Compound	Space group	System	Functional	Remark	Result
decomposition of Si$_2$H$_6$* to SiH$_3$SiH$_2$* + H* over silicon-terminated tetragonal MoSi$_2$(112) with preadsorbed oxygen (7.3 atoms/nm²)	-	lateral cell area: 1.24 nm²	harmonic transition-state theory on r²SCAN+rVV10//rev-vdW-DF2	the same calculation in rev-vdW-DF2 missed its lab check on clean surfaces' barriers; the surface itself rearranges; the layer rearranges into a lower form than its reference; the layer has a lower arrangement that the search missed; counts from the reactant's rearranged layer; may include a further rebuilding of the surface; a lower path may have been missed	log₁₀ of the forward rate constant k$_f$ (s⁻¹) at 200 °C 8.8; log₁₀ of the forward rate constant k$_f$ (s⁻¹) at 300 °C 9.4; log₁₀ of the forward rate constant k$_f$ (s⁻¹) at 400 °C 9.9; log10 of the site-normalized backward rate constant in s⁻¹ at unit coverages, 300 °C 1.7
CH$_2$C(CH$_2$)OH(ads) → CH$_2$C(CH$_2$)O(ads) + H(ads) on the Ir(111) surface	-	-	harmonic transition-state theory on r²SCAN+rVV10//rev-vdW-DF2	the same calculation in rev-vdW-DF2 missed its lab check on barriers	log₁₀ of the forward rate constant k$_f$ (s⁻¹) at 200 °C 9.7; log₁₀ of the forward rate constant k$_f$ (s⁻¹) at 300 °C 10.2; log₁₀ of the forward rate constant k$_f$ (s⁻¹) at 400 °C 10.5; log10 of the site-normalized backward rate constant in s⁻¹ at unit coverages, 300 °C 5.0
dissociation of adsorbed SiH$_2$Cl into SiHCl* and H* on Si-terminated CoSi$_2$(111)	-	-	r²SCAN+rVV10//rev-vdW-DF2	not checked against measurements	reaction energy at infinite separation of the adsorbed species -0.51 eV
monoclinic ZrO$_2$	-	Nb at the Zr position ($\mathrm{Nb_{Zr}}$)	DD-RSH-CAM	this method missed its lab check on levels	0–0 transition energy for hole capture starting from charge state 0 4.38 eV; lattice reorganization energy λ (h⁺ capture, initial q = 0) 1.00 eV; mean phonon energy E$_{ph}$ for capture of a hole by the 0 charge state 81 meV; lower limit on the Huang–Rhys factor for hole capture by a center of charge 0 12.5; classical NMP hole-capture barrier (initial charge state 0) 2.84 eV; peak emission energy E$_{em}$ for hole capture at charge 0 (if radiative) 3.38 eV
dissociation step *Si(CH$_3$)$_2$(OH) → *Si(CH$_3$)(OH) + *CH$_3$ on the (110) facet of W	-	-	optB88-vdW//rev-vdW-DF2	not checked against measurements	reaction energy at infinite separation of the adsorbed species -0.29 eV
O$_2$ adsorbed at the bare (110) facet of GaAs	-	molecularly adsorbed at 0.74 per nm²	ωB97M-V//r²SCAN+rVV10	the same calculation in r2SCAN+rVV10 missed its lab check; a bond of the surface opens	adsorption energy, negative when adsorption is favourable -1.02 eV
bare (100)-oriented silicon surface with asymmetric dimers in a primitive (2×2) pattern	-	C atom (bonded to 2 H, C and S) of intact adsorbed BuSH, adsorption density 0.85 nm⁻²	PBEsol ΔSCF on r²SCAN+rVV10 geometries	not checked against measurements; less sure, as electrons probably drifted into a level that the hole pulls down	core-level C 1s binding-energy shift (relative to C bonded to 2 H, C and S in gaseous BuSH) -0.83 eV
third transition state in the aqueous cleavage of the Si-N bond of SiF3-N(SiH3)2 (a cluster model of silicon nitride) by HF with HCl	-	3 further explicit waters, etchant at 1 mol/L, its parts already together, associative path; at this point: Si-O forms and H transfer	B3LYP-D4/C-PCM	-	d(Si–N) for the bond to the leaving group 1.954 angstrom; magnitude of the imaginary vibrational frequency 71 cm-1; forming Si–O bond distance 3.012 angstrom; angle between the incoming and leaving groups at the reaction center 85 °
TaAl$_3$	#139	tetragonal D0_22-ordered, space group I4/mmm (No. 139)	GGA-PBEsol	-	unit-cell parameter a 3.830 angstrom; lattice parameter c 8.503 angstrom
amorphous phase of InGaZnO$_4$ (3 K/ps quench)	-	Zn atom (neighbours O at 1.92, 1.94, 2.01 and 2.07 Å; H at 1.83 Å; nearest metal Zn at 2.90 Å; 1.83 Å from the defect) at interstitial H (charge 0; as H on metal; nearest metals Zn at 1.8 Å, Ga at 2.2 Å, Zn at 2.4 Å, Zn at 2.6 Å and Ga at 2.7 Å)	r²SCAN	a learned potential made the glass; this form is never the stable one in HSE06	local s spin magnetization inside the PAW sphere -0.010 electrons; p-orbital spin population in the atom's PAW sphere 0.000 electrons; on-site d spin population (PAW sphere) 0.061 electrons
a free-standing (112) film of 5 cation layers cut from tetragonal (P42/nmc) HfO2	-	indexed on a 3.6 × 3.6 × 5.2 Å cell, bare, held to its symmetry	LDA on r²SCAN+rVV10 geometries	not checked against measurements	relative energy of the parent bulk polymorph, referenced to bulk monoclinic P21/c 114.6 meV per cation
MgSiO$_3$ with an amorphous structure	-	reaction Si-O + NH3 → Si-NH2 + H-O of one molecule with one Si-O bond, at one 1.65 Å bond chosen for a low-energy saddle point, where the Si under attack has 4 O neighbours and the leaving O has 1 Si and 2 Mg, its other bonds lying at 93° and 113° to this one	PBE0-D3(BJ) on r²SCAN+rVV10 geometries	the same calculation in r2SCAN+rVV10 missed its lab check on reaction energies; a learned potential made the glass; other bonds change too; the search is unsure in glasses with a metal	Δ$_r$E relative to the infinitely separated molecule and glass, negative if exoergic 0.31 eV